Calculated properties

Calculations on a single Ru adatom on α-cristobalite SiO2(101) with 4.9 Si-CH3 per nm² (unreacted with the surface) with PBEsol (remark: the same calculation in r2SCAN+rVV10 missed its lab check; rests on an intact structure that is metastable against reacting with the surface) yield an adatom binding energy E$_{b}$, free-atom reference (positive = bound) of 1.58 eV.
Calculations on Ir(211) with adsorbed CH$_{3}$CH$_{2}$CH$_{2}$CH$_{3}$ with detailed balance with unit sticking on optB88-vdW//rev-vdW-DF2 (remark: the same calculation in rev-vdW-DF2 missed its lab check on binding energies) yield a log10 of the rate constant for desorption in s⁻¹ at 200 °C of 7.5, a log10 of the rate constant for desorption in s⁻¹ at 300 °C of 8.9 and a log10 of the rate constant for desorption in s⁻¹ at 400 °C of 9.8.
Calculations on an F atom (bonded to B) of intact adsorbed BF3 on clean TiN(100) surface (surface concentration Γ = 0.86 nm⁻²) with RPBE ΔSCF on r2SCAN+rVV10 geometries (remark: its lab check passed, but had no case like this) yield a F 1s core-electron binding energy (CEBE) from E$_{F}$ on a scale anchored to one measured line of 686.82 eV.
With CCSD(T) with measured sublimation enthalpies, we obtain for the reaction Ru(acac)2(CO)2(g) + 2 SiH(CH3)3(g) → Ru(s) + 2 SiH3OC(CH3)(CHC(CH3)(O))(g) + 7/2 C2H4(g) + CO2(g) (acac: acetylacetonate) an enthalpy of reaction at 298 K of 4.42 eV.
Calculations on Ca on Hf's site next to interstitial H in monoclinic HfO2 (P21/c) (charge -1, C1 symmetry, local vibrational mode: the 3rd highest of 3, a bend or wag of H across its bond to O) with PBEsol at r2SCAN's lattice (remark: may lie within the host's longitudinal optical band) yield a harmonic vibrational wavenumber of 883 cm-1.
With HSE06 ΔSCF on r2SCAN+rVV10 geometries, we obtain for an O atom (bonded to H and C) of gaseous tert-butanol (tBuOH) (isolated molecular species) an O 1s ionization potential (IP, relative to vacuum, aligned to one experimental line) of 538.27 eV and an E$_{B}$(O 1s) − E$_{B}$(O 1s of O bonded to 2 H in gas-phase H$_{2}$O) of -1.63 eV.
With r2SCAN ΔSCF on r2SCAN+rVV10 geometries, we obtain for a C atom (bonded to 3 H, and to Al of the surface) of intact adsorbed AlMe3 on amorphous Al2O3 with 7.2 F per nm² (coverage 0.90 per nm²) (remark: not checked against measurements; one small patch, and a learned potential made the glass; the surface is metastable, as it has a lower form; partly dissociated, with a bond stretched by over 18%; at best metastable, as a reacted form is lower; a bond of the surface opens) a C 1s core-level shift (CLS) referenced to C coordinated by 3 H and Al in the free AlMe3 molecule of 1.09 eV, an initial-state contribution to the C 1s core-level shift relative to C bonded to 3 H and Al in gas-phase AlMe3 of 2.10 eV and a final-state (screening) part of the C 1s shift (relative to C bonded to 3 H and Al in gaseous AlMe3) of -1.01 eV.
With ωB97M-V/SMD//B3LYP-D4 with no outer waters and a literature proton hydration energy, we obtain for the addition of H⁺ and CH$_{3}$O$_{3}$S⁻ to [Zr(OH)$_{4}$(H$_{2}$O)$_{2}$](aq) with loss of H$_{2}$O to produce [Zr(CH$_{3}$O$_{3}$S)(OH)$_{3}$(H$_{2}$O)$_{2}$](aq) (ligand, in any protonation state: methanesulfonate) (remark: not checked against measurements, and ωB97M-V/SMD's mean absolute error on binding constants is 8.1 log units) a log K at 25 °C of 5.2 and a standard molar Gibbs energy of reaction at 25 °C of -29.9 kJ/mol.
Calculations on Ni in place of one Rh atom 1.2 Å below the Rh(110) surface with r2SCAN+rVV10 on rescaled rev-vdW-DF2 geometries (remark: the same calculation in rev-vdW-DF2 missed its lab check on pure metals) yield a substitutional incorporation energy of Ni from its ferromagnetic elemental solid, with the displaced Rh placed in solid Rh of 0.22 eV and an E$_{seg}$ (vs. equivalent site 5.2 Å deep, negative when this site is preferred) of 0.01 eV.
Calculations on an extra Mo atom in porous OSG (SiCOH) with CH3:Si = 2:3 (in charge state +1, mean value across supercells) with PBEsol on r2SCAN geometries (remark: not checked against measurements; the glass is a bond-switching model; an electronic state is unsure; a saddle is unconfirmed; a lower path may be missing) yield a migration barrier over 10 Å from the lowest-energy site of 2.66 eV.
With r2SCAN+rVV10, we obtain for the reaction [C5H13O2Si]* + Hf(NMe2)4 → NMe2* + [C5H13O2Si]Hf(NMe2)3* (Hf(NMe2)4 = tetrakis(dimethylamido)hafnium) at a full inhibitor layer of trimethoxy(propyl)silane (bound by Si(nPr)(OMe)3 → SiC5H13O2* + CH2O* + ½ H2; 2.0 per nm²) on pristine Mo(110) (1.54 nm² surface unit cell) (remark: not checked against measurements; an unconfirmed saddle) a transition-state energy relative to the separated reactants of 1.58 eV and a surface reaction barrier starting from the adsorbed state of 2.37 eV.
Calculations on the gas-phase reaction Bi(NiPr2)3 → Bi(NHiPr)(NiPr2)2 + propene with PBE0-D3(BJ) yield a size of the imaginary frequency along the reaction coordinate at the transition state of 1202 cm-1, a R$_{TS}$(C-H) for bond breaking of 1.648 angstrom, a R$_{TS}$(N-C) for bond breaking of 1.554 angstrom and an interatomic distance between nitrogen and hydrogen in the transition state, for the bond that forms of 1.163 angstrom.
With HSE06 + one-dimensional multiphonon theory, we obtain for a Ru-for-Al substitution (Ru$_{Al}$) in aluminium nitride (total magnetic moment 1 μB for q = +2 and 0 μB for q = +1) (remark: from an extrapolated curve; other routes probably dominate; such values missed their lab check badly, and real capture can be far faster) a σ$_{p}$(T = 300 K) for direct multiphonon capture of a hole at a defect of charge +1 of 3.2e-22 cm², a σ$_{p}$(T = 150 K) for direct multiphonon capture of a hole at a defect of charge +1 of 4e-23 cm², a σ$_{p}$(T = 450 K) for direct multiphonon capture of a hole at a defect of charge +1 of 8.6e-22 cm², a direct multiphonon hole capture coefficient at 300 K for the defect in charge state +1 of 3e-15 cm³/s and an E$_{a}$ of the hole-capture cross-section σ$_{p}$(T) around 300 K (initial charge state q = +1) of 0.07 eV.
With r²SCAN, we obtain for interstitial O in a-InGaZnO$_{4}$ at a reduced density of 5.24 g/cm³ (site with a peroxo group for q = 0, binding Ga (1.93 Å) and In (2.28 Å) through one O, Zn (1.96 Å) and In (2.22 Å) through the other) (remark: a learned potential made the glass; not checked against measurements, and a related check on crystals missed; the RPA puts such levels lower in energy; one site in one model) an E$_{CBM}$ - E(0/-2) of 0.70 eV.
With LDA, we obtain for chromium-doped Hf$_{0.5}$Zr$_{0.5}$O$_{2}$, monoclinic P21/c polymorph, 6.25% cation-site substitution, 1.56% of O sites vacant as compensation (σ = 0, single SQS configuration, Hf$_{15}$Zr$_{15}$Cr$_{2}$O$_{63}$) a ⟨ε^S⟩, static relative permittivity of 18.3, a lowest principal static dielectric constant at constant strain of 15.4, an ε$_{2}$^S (static, ε$_{1}$^S ≤ ε$_{2}$^S ≤ ε$_{3}$^S, principal values) of 18.9 and a largest principal low-frequency dielectric constant, clamped (fixed strain) of 20.6.
Calculations on Sb on Sn's site beside a vacancy of S in free-standing monolayer 1T-SnS2 with rev-vdW-DF2 (remark: not checked against measurements) yield a pair binding energy for neutral defects (positive means attraction) of 0.61 eV.
With B2GP-PLYP-D3(BJ)//ωB97X-D3(BJ), we obtain for the gas-phase dissociative electron attachment e⁻ + As(tBu) → As⁻ + tBu (remark: not checked against measurements) a thermodynamic threshold (T = 0 K) of 1.34 eV.
Calculations on the gas-phase reaction [GaH2(NEt2)]2 → 2 GaH2(NEt2) with ωB97M-V//PBE0-D3(BJ) (remark: not checked against measurements) yield a 298 K dissociation enthalpy of 196.1 kJ/mol, a reaction Gibbs free energy at 298 K and 1 bar of 129 kJ/mol, a reaction Gibbs free energy at 500 K and 1 bar of 84 kJ/mol and a reaction Gibbs free energy at 700 K and 1 bar of 40 kJ/mol.
With transition-state theory on optB88-vdW//r2SCAN+rVV10 (no better than guessing on published processes), we obtain for the initial uptake of isopropoxodimethylaluminium after the inhibitor bis(dimethylamino)dimethylsilane (100 Pa; a full layer wherever it stays) on bare Ru(0001) versus amorphous Al2O3 with 7.2 OH per nm² (precursor at 10 Pa) (remark: r2SCAN+rVV10 missed its lab check on sticking probabilities; first steps on ideal surfaces, not a film's selectivity; one patch of a glass that a learned potential made; the limits are for a further step that takes 1 s or no time; the slab has a lower form; this approach missed its lab check on selectivity; uptake on Ru(0001) is rough) a lower bound on log10 of the ratio of uptake rates, Ru(0001) to Al$_{2}$O$_{3}$, at 150 °C of -8.5 and an upper bound on log10 of the uptake-rate ratio, Ru(0001) to Al$_{2}$O$_{3}$, at 150 °C of -1.3.
Calculations on a lone Cu adatom on an octahedrally coordinated (1T) PtSe$_{2}$ monolayer with r2SCAN+rVV10 (remark: may depend on the cell and k-mesh) yield an adatom–Se bond length (shortest) at the most stable site of 2.39 angstrom, a height h at the preferred adsorption site, above the top atom of the clean surface of 1.23 angstrom, a Bader charge at the lowest-energy site of 0.40 e and an absolute value of the Hirshfeld-projected spin moment on the adatom, most stable site of 0.05 Bohr magnetons.
Calculations on perovskite CaZrO3 ((111) film at -2% biaxial strain, space group P21/c, pseudocubic axes a ≤ b ≤ c) with LDA (remark: the same calculation in PBEsol on the r2SCAN+rVV10 structure missed its lab check) yield an optical dielectric constant along the a axis of 4.62, a high-frequency relative permittivity ε$_{∞}$ in the b direction of 4.74 and an ε$_{∞}$ (E ∥ c) of 4.74.
Calculations on an N atom (bonded to 2 Si and 2 Co of the surface) of reacted NF3 (split into N (on Co and Si) and 3 × F (on Si)) on adsorbate-free CoSi$_{2}$(111) cut to expose an intact Si-Co-Si sandwich layer (surface concentration Γ = 0.91 nm⁻²) with RPBE ΔSCF on r2SCAN+rVV10 geometries (remark: its lab check passed, but had no case like this; other products may be lower) yield a N 1s core-electron binding energy (CEBE) from E$_{F}$ on a scale anchored to one measured line of 396.86 eV.
With PBEsol (partly with r2SCAN force constants) + T-matrix and Boltzmann transport, we obtain for interstitial As in C (Fd-3m) (charge +2, 1 unpaired electron, no free-carrier scattering, 1e20 defects/cm³) (remark: the same calculation in r2SCAN missed its lab check on dopants that give free carriers; leaves out scattering by the defect's spin or reorientation; from a small supercell, whose images affect the defect strongly) an average phonon-defect scattering rate at 4 THz of 5.2 ns⁻¹, an average phonon-defect scattering rate at 6 THz of 310 ns⁻¹, an average phonon-defect scattering rate at 8 THz of 550 ns⁻¹, an average phonon-defect scattering rate at 12 THz of 310 ns⁻¹, an average phonon-defect scattering rate at 16 THz of 190 ns⁻¹ and an average phonon-defect scattering rate at 24 THz of 160 ns⁻¹.
Calculations on NH$_{3}$ adsorbate on hydroxylated monoclinic ZrO$_{2}$($\bar{1}$11) with surface densities of 2.3 nm⁻² terminal OH, 2.3 nm⁻² bridging OH and 2.3 nm⁻² H$_{2}$O (molecularly adsorbed at 0.75 per nm²) with HSE06-D3//r2SCAN+rVV10 (remark: not checked against measurements) yield an E$_{ad}$ (negative values indicate attraction to the surface) of -1.14 eV.
Calculations on the reaction CH3C(N)NC(CH2)O* → CH3C(N)NC(CH)O* + H* on Cu(111) with rev-vdW-DF2 (remark: this method missed its lab check) yield an energy barrier for the surface reaction from the adsorbed initial state of 1.34 eV.
With r2SCAN+rVV10, we obtain for the band of the N-H stretch of hydrogen-bonded NH3 bonded to Ga (mixed with the N-H stretch of hydrogen-bonded NH2 bonded to Ga; the highest in wavenumber of 3 such; 3 modes per cell) on GaN(0001) with 0.75 ML NH$_{2}$ and 0.25 ML NH$_{3}$ on the top-layer Ga atoms (1.0 nm² supercell) (remark: the slab has an unscreened polarization field) a ⟨d⟩ of the stretching bonds of 1.024 angstrom, a longitudinal Cartesian force constant between the bonded atoms of 37.0 eV/Å², a share of the assigned vibration in the band of 77 % and a H-bond contact distance between H and N of 2.14 angstrom.
With LAK, we obtain for GaLi$_{2}$Pt (F$\bar{4}$3m, No. 216) (structure optimized with r2SCAN) an average Fermi velocity of 10.3 ×10⁵ m/s.
Calculations on Pt$_{3}$Y$_{5}$ (P6$_{3}$/mcm, No. 193) (structure optimized with r2SCAN) with LAK yield a ballistic-limit conductance per cross-sectional area, current crossing the (0001) plane of 0.501 ×10¹⁵ S/m², a ballistic-limit conductance per cross-sectional area, current crossing the (10$\bar{1}$0) plane of 0.281 ×10¹⁵ S/m², a ballistic-limit conductance per cross-sectional area, current crossing the (11$\bar{2}$0) plane of 0.280 ×10¹⁵ S/m² and a ballistic-limit conductance per cross-sectional area, current crossing the (10$\bar{1}$1) plane of 0.427 ×10¹⁵ S/m².
Calculations on Pt in an interstitial position (Pt$_{i}$) in nickel monosilicide (Pnma, No. 62) with RPBE on r2SCAN geometries (remark: not checked against measurements; it pushes an atom of Ni off its site) yield a Pt defect formation energy (reference: elemental bulk Pt) of 0.38 eV.
Calculations on AgBa (Pnma, No. 62) (r²SCAN geometry, b < c < a setting) with PBEsol yield an average Fermi velocity of 3.90 ×10⁵ m/s.
With LDA, we obtain for a bilayer of α-In2Se3 (fourfold side down) sliding from AbBcA BaAcB to AbBcA CbBaC stacking (sites lettered from the bottom, anions in capitals) (remark: not checked against measurements; rough, as the gap is nearly or fully closed; a layer's own planes slip at some shifts, so it may keep its form only by symmetry) a Δ(V$_{vac}$,top − V$_{vac}$,bottom) of -49.9 mV, a switchable 2D polarization (half the absolute change in out-of-plane dipole moment per unit area) of 0.221 pC/m and a peak interlayer shear stress (out of AbBcA CbBaC stacking) of 408 MPa.
Calculations on an O atom (bonded to 3 Ga; 2.98 Å from the defect) at an O vacancy (charge 0; the missing O was bonded to 3 Ga; nearest metals Ga at 1.5 Å, Ga at 1.8 Å, Ga at 2.1 Å, Ga at 3.2 Å and Ga at 3.5 Å) in amorphous In-Ga mixed oxide with a molar In-to-Ga ratio of 1:5 with r²SCAN (remark: such values missed their lab check; a learned potential made the glass) yield a C_Q (e²qQ/h) of ¹⁷O of 7.13 MHz and an asymmetry parameter of the nuclear quadrupole interaction of 0.28.